Computed values

compound & space group & system & theory & remark & result \\
\hline
non-crystalline In–Ga–Zn oxide with [In]:[Ga]:[Zn] = 2:3:1 & - & In atom (bonded to 5 O; 3.95 Å from the defect) at an O vacancy holding one H (charge +1; as H on metal; the missing O was bonded to 2 In and 1 Ga; nearest metals Ga at 1.9 Å, In at 1.9 Å, In at 2.5 Å, Ga at 2.9 Å and Zn at 3.0 Å) & DFT (r2SCAN) & not checked against measurements; a learned potential made the glass; without the cell's charged background, about 0.2 eV higher per unit of positive charge; with the core hole its sign may differ & In 1s BE shift (initial state only) vs. mean In BE of the defect-free film 0.21 eV; In 1s BE shift (initial state only, same atom, defective minus pristine) 0.02 eV \\
amorphous phase of La₂O₃ & - & reaction La-O + H2 → La-H + H-O of one molecule with one La-O bond, one typical site with d(La–O) = 2.41 Å, CN(attacked La) = 7 O, CN(leaving O) = 3 La, ∠La–O–La = 104° and 122° to this bond, no molecule present yet & r²SCAN+rVV10 & a learned potential made the glass & partial charge of the attacked lanthanum from Bader analysis 2.09 e; atoms-in-molecules (AIM) net charge of the leaving oxygen -1.36 e \\
cubic Ir & Fm3̄m, no. 225 & brittle cleavage along a (111) sheet of Y solutes occupying Ir lattice sites, Γ_Y = 3.91 nm⁻² (1 per 4 primitive 2D cells), cell charge q = 0, cleaved between atomic planes spaced by 2.22 Å & PBEsol on rescaled r²SCAN geometries & not checked against measurements & change in unrelaxed cleavage energy per Y atom with respect to the pristine crystal -0.65 eV; maximum traction under rigid separation (estimated at the r2SCAN peak-traction opening) 38.6 GPa; peak traction change Δσ_max/σ_max,0 relative to the pure crystal (estimated at the r²SCAN peak opening) -13.7 % \\
Ru-decorated Mo(110)–bcc Ta(110) coincidence interface & - & solute at the most open Mo position (substitutional), 0.63 nm² per solute, 9:8 matched surface cells, 19.5° in-plane twist, 1.1% and 1.1% strain on Ta & DFT (r2SCAN) & not checked against measurements; an idealized interface, with no sites tried inside the Ta; an atom of the conductor has entered the other material & segregation energy from substitutional solution in bulk molybdenum (negative when the solute is bound) -1.31 eV \\
O₃* on Rh(211) at an EtCp precoverage of 1.7 nm⁻² & - & in-plane cell area 1.78 nm² & RPBE//rev-vdW-DF2 & the same calculation in rev-vdW-DF2 missed its lab check on clean surfaces; includes a transfer of charge that depends on the cell, and is probably overstated; an adsorbed state may be short-lived; only a state on top of the layer, and a chemisorbed one may have been missed; it may split as it lands & energy of adsorption (negative = exothermic) -0.49 eV \\
monoclinic HfO₂ & - & Y_Hf-Mg_Hf associate, q = -1 & DFT (r2SCAN) & such values missed their lab check & O 1s EB(defective) − EB(pristine) in the initial-state picture for an atom 1.4 Å from the defect centre -0.81 eV; O 1s EB(defective) − EB(pristine) in the initial-state picture for an atom 1.7 Å from the defect centre 1.90 eV; O 1s EB(defective) − EB(pristine) in the initial-state picture for an atom 2.5 Å from the defect centre -0.52 eV; O 1s EB(defective) − EB(pristine) in the initial-state picture for an atom 2.7 Å from the defect centre -0.66 eV; oxygen 1s initial-state core-level shift (CLS) in binding energy with respect to the pristine crystal, for the one atom with the lower value among 2 inequivalent types 2.9 Å from the center of the defect -0.33 eV; O 1s BE shift vs. defect-free bulk in the initial-state approximation (single atom 2.9 Å from the defect centre, higher-valued of 2 environments at this distance) 2.24 eV \\
non-crystalline In–Ga–Zn oxide with [In]:[Ga]:[Zn] = 5:1:6 & - & Zn atom (bonded to 4 O at 1.93 to 2.03 Å), melt-quench model no. 5, without defects & r²SCAN with semicore states & such values missed their lab check; a learned potential made the glass & zinc-67 quadrupolar coupling C_Q 20.9 MHz \\
wurtzite AlN & P6₃mc, no. 186 & Os_Al, charge -1, spin 1, about C3v symmetry, nucleus: Al with 4 N at 1.87 to 1.93 Å, 3.27 Å from the atom with the most spin, mean of 3 alike & hybrid DFT (HSE06) & the isotropic part lacks core polarization & ²⁷Al Fermi contact coupling A_iso 5.24 MHz; ²⁷Al dipolar hyperfine coupling b (A∥ = a_iso + 2b) 0.48 MHz \\
TiSi₂(001) (Strukturbericht C54, clean surface) & - & C atom (in C6O5W; bonded to O and W; C-O 1.15 Å, C-W 2.00 Å; one of 2 alike) of reacted W(CO)6 (split into C6O5W (on Si and Ti) and O (on Si and Ti)), coverage 0.64 × 10¹⁴ cm⁻² & r²SCAN on r²SCAN+rVV10 geometries & the thin slab distorts; the surface is metastable, as it has a lower form; other products may be lower; a charge-transfer final state, so the main line may lie higher & Bader charge on core-ionised C, counting the hole's positive charge 0.15 e; increase in the adsorbate's Bader electron population with the core hole (an overestimate of the charge transfer) 0.81 \\
SiO₂(101) (α-cristobalite, 4.9 single silanols/nm²) & - & band of the bend of OH bonded to Si (mixed with the Si-O stretch of OH bonded to Si; motion of the slab's own bonds; the lower in wavenumber of 2 such; 2 modes per cell) at the reacting site before the step O-Hf(C5H5)(OH)2* + H2O → O-Hf(OH)3* + CpH (earlier: HfCp(NMe2)3 binds at O-H and loses NMe2 as HNMe2, then H2O replaces the grafted group's NMe2 with OH, releasing HNMe2 (twice)), in-plane cell area of 1.6 nm² & r²SCAN+rVV10 & not checked against measurements & IR band intensity per simulation cell (electric field along the surface normal) 5.3 km/mol \\
rock-salt MgO & - & Ti_Mg-Na_Mg associate, charge -1, spin 1, about C2v symmetry, nucleus: O with 5 Mg at 2.07 to 2.13 Å and 1 Ti at 2.17 Å, 2.17 Å from the atom with the most spin, mean of 2 alike & r²SCAN on HSE06 geometries & in a test radical the isotropic part was over 25% off the all-electron value & isotropic part of the ¹⁷O hyperfine tensor -0.55 MHz; uniaxial hyperfine constant b of the oxygen-17 nucleus (A∥ = a + 2b) -1.81 MHz \\
amorphous InGaZnO4 (cooled at 270 K/ps) & - & O atom (bonded to 4 Zn; 2.61 Å from the defect) at an O vacancy with one H 4.0 Å away (charge -1; as H on metal; the missing O was bonded to 2 In and 1 Ga; the metals nearest to the vacant site are Zn at 1.7 Å, In at 2.0 Å, In at 2.5 Å, Zn at 3.0 Å and Ga at 3.5 Å) & HSE06 on r²SCAN geometries & such values missed their lab check; a learned potential made the glass; it may ionize in a larger cell; metals trap two of the electrons, and in HSE06 such forms are almost never as stable as charge +1 & ¹⁷O quadrupolar coupling constant C_Q -2.71 MHz \\
gaseous Al(MeCp)Me2 & - & name: dimethyl(methylcyclopentadienyl)aluminium & G0W0@ωB97X-D3(BJ)//ωB97X-D3(BJ) & - & electron binding energy of occupied level 1, numbered downward from the highest with degenerate levels taken together 8.1 eV \\
Ga₂O₃ (amorphous) & - & Ga atom (bonded to 5 O; 3.79 Å from the defect) at interstitial H (charge +1; as a hydroxyl; nearest metals Ga at 2.3 Å, Ga at 2.4 Å, Ga at 2.7 Å, Ga at 2.7 Å and Ga at 3.0 Å) & DFT (r2SCAN) & such values missed their lab check; a learned potential made the glass; the sign means little, as η is near 1 & nuclear quadrupole coupling constant C_Q of ⁷¹Ga -20.0 MHz; electric-field-gradient (EFG) asymmetry η 0.95 \\
tetragonal Ti₂CN & I4₁/amd, no. 141 & Clᵢ, Cl replaces C and the displaced C goes off-lattice (lowest-energy site), neighbours 6 Ti/8 N/1 C & DFT (r2SCAN) & rough, from a coarse k-mesh & Ω_rel 19.3 Å³ \\
cubic Y₂O₃ & Ia3̄, no. 206 & N_O-N_O associate, charge +2, C2 symmetry, atom: the other of the defect's two N, with 1 N and 3 Y as neighbours & DFT (r2SCAN) & - & highest single-atom vibrational wavenumber with all other atoms frozen 1029 cm-1; Einstein-oscillator wavenumber ν̃_E for one atom vibrating along its second-stiffest axis in an otherwise rigid lattice 393 cm-1; ν̃_E (softest axis, all other atoms fixed) 240 cm-1 \\
Ga at a Σ3(110) twist GB in bcc Mo & - & one segregated atom for every 0.84 nm² of boundary & DFT (r2SCAN) & this method missed its lab check & solute segregation energy to the lowest-energy site from a substitutional site in bulk Mo (negative if bound) -0.12 eV \\
non-crystalline In–Ga–Zn oxide with [In]:[Ga]:[Zn] = 1:2:1 & - & Zn atom (bonded to 4 O; 2.75 Å from the defect) at an O vacancy with one H 3.5 Å away (charge -1; as H on metal; the missing O was bonded to 1 In and 2 Ga; the metals nearest to the vacant site are In at 1.5 Å, Ga at 1.7 Å, In at 2.6 Å, Ga at 2.9 Å and Ga at 3.2 Å) & DFT (r2SCAN) & not checked against measurements; a learned potential made the glass; metals trap two of the electrons, and in HSE06 such forms are almost never as stable as charge +1; without the cell's charged background, about 0.2 eV higher per unit of positive charge; with the core hole its sign may differ & Zn 1s BE shift (initial state only) vs. mean Zn BE of the defect-free film -0.04 eV; Zn 1s BE shift (initial state only, same atom, defective minus pristine) -0.06 eV \\
amorphous In-Zn-O with In:Zn = 2:1 & - & In atom (bonded to 6 O; 2.43 Å from the defect) at interstitial H (charge -1; as a hydroxyl; nearest metals In at 2.4 Å, In at 2.6 Å, Zn at 2.7 Å, Zn at 2.7 Å and In at 2.8 Å) & DFT (r2SCAN) & such values missed their lab check, which had only other elements; a learned potential made the glass; it may ionize in a larger cell; metals trap two of the electrons, and in HSE06 such forms are almost never as stable as charge +1 & C_Q (e²qQ/h) of ¹¹⁵In 110 MHz; electric-field-gradient (EFG) asymmetry η 0.64 \\
NbOI₂-type monolayer of TaOClI (Cl above, I below) & - & undistorted form, lattice and atoms fully relaxed & r²SCAN+rVV10 & not checked against measurements; it has no polar well & total energy with respect to the polar structure 0.0 meV per 8-atom cell \\
the aqueous equilibrium [Pt(OH)4(H2O)2] + C2H2O4 ⇌ [Pt(C2O4)(OH)2(H2O)2] + 2 H2O & - & ligand, in any protonation state: oxalate & PBE0-D3(BJ)/SMD//B3LYP-D4 with 12 explicit outer waters & not checked against measurements, and ωB97M-V/SMD's mean absolute error on binding constants is 2.5 log units & log10(Keq) at T = 25 °C 8.5 \\
the reaction (Cp)* → CHCHCHCHCH* on Co/Si-terminated CoSi2(110) & - & - & optB88-vdW//rev-vdW-DF2 & not checked against measurements & reaction energy with each species adsorbed separately 0.00 eV \\
zinc-blende GaAs & F4̄3m, no. 216 & Feᵢ, charge +2, spin 2, about C3v symmetry, nucleus: Ga with 4 As at 2.43 to 2.55 Å, 5.02 Å from the atom with the most spin, mean of 3 alike & r²SCAN on HSE06 geometries & the isotropic part lacks core polarization; in a test radical the isotropic part was over 25% off the all-electron value & A_iso(⁶⁹Ga) 1.83 MHz; dipolar hyperfine coupling T(⁶⁹Ga) (A∥ = A_iso + 2T) 2.20 MHz \\
saddle point for the gas-phase Hf(OH)₃I + H₂O → Hf(OH)₄ + HI protonolysis reaction & - & singlet-state reaction & ωB97X-D3(BJ) & - & abs(ν_imag) 235 cm-1; net Hirshfeld charge on the first reactant moiety 0.06 e \\
HfF₄(100) & - & ligand transfer F* + HBr → Br* + HF, which hands Br to a top Hf atom (originally bonded to 6 F), surface area of 1.52 nm² per cell & r²SCAN+rVV10 & this method missed its lab check on barriers; a lower path may exist; a more strongly bound state lies off this path & overall barrier height with desorption, max(Ej − Ei) for state j after state i 0.94 eV \\
IrH(PF₃)₄ + CH₃ → Ir(PF₃)₄ + CH₄ (abstraction, gas phase) & - & - & PBE0-D3(BJ)//ωB97X-D3(BJ) & the same calculation in ωB97M-V missed its lab check on transition metals' reaction enthalpies; strong spin-orbit coupling is left out & H(products) − H(reactants) at 298 K -91.4 kJ/mol \\
vapor-phase conversion of MoI₄ to Mo(N(CH₃)₂)I3 by protonolysis with HN(CH₃)₂ (byproduct HI) & - & - & transition-state theory with Eckart tunneling on PW6B95-D3(BJ)//ωB97X-D3(BJ) & the same calculation in ωB97M-V missed its lab check on rates & log10(k∞/cm³ molecule⁻¹ s⁻¹) at 100 °C -19.5; log10(k∞/cm³ molecule⁻¹ s⁻¹) at 200 °C -18.3; log10(k∞/cm³ molecule⁻¹ s⁻¹) at 300 °C -17.5; log10(k∞/cm³ molecule⁻¹ s⁻¹) at 400 °C -16.8 \\
C₂H₅-covered Al-terminated NiAl(100) & - & in-plane cell area 1.0 nm² & rev-vdW-DF2 & - & eΦ at an adsorbate coverage of 1.0 per nm² 4.17 eV; Bader net charge per adsorbed species (mean) at 1.0/nm² -0.76 e; eΦ at an adsorbate coverage of 3.0 per nm² 4.10 eV; Bader net charge per adsorbed species (mean) at 3.0/nm² -0.75 e; eΦ at an adsorbate coverage of 4.0 per nm² 4.05 eV; Bader net charge per adsorbed species (mean) at 4.0/nm² -0.74 e \\
amorphous In-Ga-Zn oxide (In:Ga:Zn = 1:4:1) & - & Ga atom (bonded to 4 O; 3.96 Å from the defect) at interstitial H (charge -1; as a hydroxyl; nearest metals Ga at 2.5 Å, Ga at 2.6 Å, In at 2.8 Å, Ga at 2.8 Å and Ga at 3.6 Å) & DFT (r2SCAN) & such values missed their lab check; a learned potential made the glass; metals trap two of the electrons, and in HSE06 such forms are almost never as stable as charge +1 & nuclear quadrupole coupling constant C_Q of ⁷¹Ga -16.4 MHz; electric-field-gradient (EFG) asymmetry η 0.68 \\
RuCl₄ + Si₂Cl₆ → Ru(SiCl₃)Cl₃ + SiCl₄ (silylation, gas phase) & - & - & ωB97X-D3(BJ) & a ground state's spin is unsure & Ru–Cl bond distance (reacting bond, first reactant) 2.16 Å; Mayer's bond order for the reacting ruthenium-chlorine bond in the first-listed reactant 1.10; Ru Hirshfeld charge (first reactant) 0.51 e \\
monoclinic ZrO2 & P21/c & Ge on Zr's site next to Y on Zr's site, charge 0, spin 1/2, about C1 symmetry, nucleus: O with 3 Zr at 2.05 to 2.17 Å, 2.74 Å from the atom with the most spin & r²SCAN on HSE06 geometries & a lower, rearranged state exists & CQ(¹⁷O) -0.49 MHz; atomic spin population (Voronoi partitioning) 0.023 electrons \\
orthorhombic RhSi & Pnma, no. 62 & S at a vacancy trap on the Si sublattice, S adjacent to 6 Rh and 2 Si & DFT (r2SCAN) & - & minimum S-Rh distance 2.39 Å; minimum S-Si distance 2.75 Å; S–vacancy distance (vacancy on the nearest ideal Si site) 0.07 Å \\